- Ca1 Fe1 O1 Se1(001) (space group Pnma, orthorhombic), Ca termination above Se, from the bulk band edges: DFT (r2SCAN) ionization potential 3.41 eV
- Ge1 S4 Sc2(100) (space group Pnma, orthorhombic), S termination above Ge, from the bulk band edges: DFT (r2SCAN) ionization potential 5.40 eV
- Ga1 O3 Y1(110) (space group C2/c, monoclinic), O termination above Y, from the bulk band edges: hybrid DFT (HSE06) ionization potential 7.40 eV
- Gd1 O5 Ti2(101) (space group Pbam, orthorhombic), Ti termination above GdO2, pattern: 1 of 2 that end so, from the bulk band edges: r2SCAN+U ionization potential 3.18 eV
- Cs1 Sm1 Te3 Zn1(010) (space group Cmcm, orthorhombic), Cs termination above 2 Te, from the bulk band edges: r2SCAN+rVV10 (remark: 4f levels left out) ionization potential 2.95 eV
- Ba1 Co1 O1 S1(130) (space group Cmcm, orthorhombic), Co termination above Ba, from the bulk band edges: hybrid DFT (HSE06) ionization potential 4.61 eV
- O9 Sr3 W2(10-2) (space group C2/c, monoclinic), O termination above O and O, from the bulk band edges: hybrid DFT (HSE06) ionization potential 7.79 eV
- C2 Fe1 Mg1 O6(011) (space group P-1, triclinic), 2 O termination above MgFeC2O2, from the bulk band edges: hybrid DFT (HSE06) ionization potential 6.21 eV
- AgAl5Se8 (space group P-42m), (001) surface, ending in half a plane of Ag over 2 Se, from the bulk band edges: hybrid DFT (HSE06) ionization potential 5.64 eV
- La2TiVN5 (space group Cmc21), (010) surface, ending in half a plane of N over N, from the bulk band edges: DFT (r2SCAN) ionization potential 5.32 eV
- LiSr2NH2 (space group Pnma), (001) surface, ending in H (out of LiH) over Li (out of LiH) and Sr, from the bulk band edges: DFT (r2SCAN) ionization potential 4.01 eV
- cubic SrHfO3(110), half a layer of O termination above SrHfO, from the bulk band edges: hybrid DFT (HSE06) ionization potential 6.97 eV